## amorphous In-Ga-Zn oxide (In:Ga:Zn = 2:3:1), In atom (bonded to 5 O; 2.53 Å from the defect) at an O vacancy (charge +2; the missing O was bonded to 2 Ga and 1 Zn; nearest metals Zn at 2.2 Å, In at 2.5 Å, Ga at 2.7 Å, Ga at 3.0 Å and Zn at 3.2 Å)
r2SCAN results
remark: not checked against measurements; a learned potential made the glass; without the cell's charged background, about 0.2 eV higher per unit of positive charge; with the core hole its sign may differ
In 1s binding energy shift in the initial-state approximation, relative to the In mean in the pristine film: 0.06 eV
initial-state contribution to the In 1s binding energy shift, referenced to the same atom with no defect present: -0.16 eV

## a-InGaZnO (In:Ga:Zn = 3:1:1), In atom (neighbours O at 2.10, 2.12, 2.16, 2.16, 2.18 and 2.59 Å; nearest metal Zn at 2.90 Å; 2.96 Å from the defect) at interstitial H (charge +1; as a hydroxyl; nearest metals Ga at 2.4 Å, Zn at 2.4 Å, Zn at 2.7 Å, In at 3.0 Å and In at 3.2 Å)
r2SCAN results
remark: not checked against measurements; a learned potential made the glass; without the cell's charged background, about 0.2 eV higher per unit of positive charge; with the core hole its sign may differ
In 1s binding energy shift in the initial-state approximation, relative to the In mean in the pristine film: -0.22 eV
initial-state contribution to the In 1s binding energy shift, referenced to the same atom with no defect present: 0.28 eV

## amorphous In-Ga oxide (In:Ga = 3:1), In atom (bonded to 6 O; 3.74 Å from the defect) at interstitial H (charge +1; as a hydroxyl; nearest metals Ga at 2.2 Å, In at 2.6 Å, In at 3.0 Å, Ga at 3.1 Å and In at 3.2 Å)
r2SCAN results
remark: not checked against measurements; a learned potential made the glass; without the cell's charged background, about 0.2 eV higher per unit of positive charge; with the core hole its sign may differ
In 1s binding energy shift in the initial-state approximation, relative to the In mean in the pristine film: 0.22 eV
initial-state contribution to the In 1s binding energy shift, referenced to the same atom with no defect present: 0.06 eV

## amorphous In-Zn oxide (In:Zn = 5:1), In atom (bonded to 6 O; 3.60 Å from the defect) at interstitial H (charge -1; as H on metal; nearest metals In at 1.8 Å, In at 1.9 Å, In at 2.1 Å, Zn at 3.1 Å and In at 3.4 Å)
r2SCAN results
remark: not checked against measurements; a learned potential made the glass; the structure isn't a minimum in HSE06; usually not the lowest form at this charge; without the cell's charged background, about 0.2 eV higher per unit of positive charge; with the core hole its sign may differ
In 1s binding energy shift in the initial-state approximation, relative to the In mean in the pristine film: -0.60 eV
initial-state contribution to the In 1s binding energy shift, referenced to the same atom with no defect present: -0.10 eV

## a-In-Ga-O (cation ratio In:Ga = 1:1), In atom (neighbours O at 2.07, 2.07, 2.13, 2.17 and 2.18 Å; nearest metal Ga at 3.14 Å; 2.66 Å from the defect) at interstitial H (charge +1; as a hydroxyl; nearest metals In at 2.7 Å, In at 2.7 Å, In at 2.8 Å, Ga at 3.0 Å and Ga at 3.4 Å)
r2SCAN results
remark: not checked against measurements; a learned potential made the glass; without the cell's charged background, about 0.2 eV higher per unit of positive charge; with the core hole its sign may differ
In 1s binding energy shift in the initial-state approximation, relative to the In mean in the pristine film: 0.35 eV
initial-state contribution to the In 1s binding energy shift, referenced to the same atom with no defect present: 0.60 eV

## a-InGaZnO (In:Ga:Zn = 10:1:1), In atom (bonded to 5 O; 3.05 Å from the defect) at an O vacancy holding two H (charge 0; as two H on metals; the missing O was bonded to 3 In and 1 Ga; nearest metals Ga at 1.8 Å, In at 2.3 Å, In at 2.4 Å, In at 2.5 Å and In at 3.6 Å)
r2SCAN results
remark: not checked against measurements; a learned potential made the glass; includes a lasting rearrangement of the glass; with the core hole its sign may differ
In 1s binding energy shift in the initial-state approximation, relative to the In mean in the pristine film: -0.08 eV
initial-state contribution to the In 1s binding energy shift, referenced to the same atom with no defect present: 0.09 eV

## a-InGaZnO (In:Ga:Zn = 3:1:2), In atom (bonded to 6 O; 3.96 Å from the defect) at interstitial H (charge -1; as H on metal; nearest metals Zn at 1.7 Å, In at 1.9 Å, In at 2.2 Å, In at 2.8 Å and In at 3.2 Å)
r2SCAN results
remark: not checked against measurements; a learned potential made the glass; usually not the lowest form at this charge; without the cell's charged background, about 0.2 eV higher per unit of positive charge; with the core hole its sign may differ
In 1s binding energy shift in the initial-state approximation, relative to the In mean in the pristine film: -0.31 eV
initial-state contribution to the In 1s binding energy shift, referenced to the same atom with no defect present: -0.27 eV

## In<sub>2</sub>O<sub>3</sub> with an amorphous structure, In atom (with a share of the trapped electrons; neighbours O at 2.14, 2.22, 2.22 and 2.29 Å; nearest metal In at 3.04 Å; 1.91 Å from the defect) at an O vacancy (charge 0; the missing O was bonded to 4 In; nearest metals In at 1.9 Å, In at 2.0 Å, In at 2.4 Å, In at 2.5 Å and In at 3.6 Å)
r2SCAN results
remark: not checked against measurements; a learned potential made the glass; it may ionize in a larger cell; with the core hole its sign may differ
In 1s binding energy shift in the initial-state approximation, relative to the In mean in the pristine film: 0.44 eV
initial-state contribution to the In 1s binding energy shift, referenced to the same atom with no defect present: 0.25 eV